Simulation summary

We ran GW (G0W0 from PBE) on NaTaSO2 in P4/mmm (-2% biaxial strain in the (110) plane) and found that its calculated lowest direct bandgap is 2.208 eV.
We ran HSE06@PBE on orthorhombic CaBr2 (uniaxial [010] strain of +1%, laterally clamped) and found that its calculated lowest direct bandgap is 5.933 eV.